Simulation summary

We ran RPBE on a neutral Cu-on-W antisite in TiWCu (P3m1) (27-atom cell) and found that its D(E) averaged from about 0.4 eV below to about 0.4 eV above E$_F$ is 1.114 states/eV per atom.
When trigonal NbTi$_2$HfN$_4$ (P3m1, no. 156) is calculated with PBEsol, the D(E) averaged from about 0.4 eV below to about 0.4 eV above E$_F$ is 0.392 states/eV per atom.
When N substituting for O (site 1 of 4) in BeCu3O4 (P3m1) (25% N) is calculated with PBE+U, the D(E) averaged from about 0.4 eV below to about 0.4 eV above E$_F$ is 0.554 states/eV per atom.
When Pb incorporated on the Cd sublattice in tetragonal CdTi (P4/nmm, no. 129) (5.56% Pb-doped) is calculated with PBEsol, the D(E) averaged from about 0.4 eV below to about 0.4 eV above E$_F$ is 0.677 states/eV per atom.
When a neutral Ni-on-Si antisite (next to 2 Co, 4 Si and 2 Ti) in orthorhombic NiCoTi$_2$Si$_8$ (Cmmm, no. 65) (simulation box of 24 atoms) is calculated with PBEsol, the D(E) averaged from about 0.4 eV below to about 0.4 eV above E$_F$ is 0.482 states/eV per atom.
When cubic Hf$_4$CN$_3$ (Pm$\bar{3}$m, no. 221) is calculated with PBE, the D(E) averaged from about 0.4 eV below to about 0.4 eV above E$_F$ is 0.286 states/eV per atom.
We ran LDA on geversite (PtSb$_2$) and found that its D(E) averaged from about 0.4 eV below to about 0.4 eV above E$_F$ is 0.199 states/eV per atom.
When In incorporated on the Si sublattice (site 3 of 3) in orthorhombic Sn$_2$Si$_3$CGe$_4$ (Imm2, no. 44) (1 in every 9 substituted) is calculated with optB86b-vdW, the D(E) averaged from about 0.4 eV below to about 0.4 eV above E$_F$ is 0.182 states/eV per atom.